First-principles data

According to r2SCAN molecular dynamics, the recoil ejection of Ru from the surface of (0001) surface of ruthenium, initially bare, with 7.9 oxygen atoms added per square nanometer (kick along the outward normal to Ru, 9 Ru-Ru and 2 Ru-O bonds to the surface, 1.16 Å below the highest atom, 0.76 nm² cell at 0 K, one trajectory at 11.2 eV recoil) has a F_restoring on Ru at t = 118.82 fs of 1.89 eV/Å, a F_restoring on Ru at t = 154.82 fs of 0.58 eV/Å and a F_restoring on Ru at t = 208.81 fs of 0.19 eV/Å.